Computed values

r²SCAN on HSE06 geometries run on diamond cubic Si, defect pair of platinum at a substitutional site and carbon in an interstitial position, charge +1, spin 1/2, about Cs symmetry, nucleus: Si with 4 Si at 2.34 to 2.36 Å, 3.19 Å from the atom with the most spin, mean of 2 alike (remark: the isotropic part lacks core polarization) finished: isotropic part of the ²⁹Si hyperfine tensor = -38.3 MHz, ²⁹Si anisotropic hyperfine parameter b (with A∥ = a + 2b) = -4.35 MHz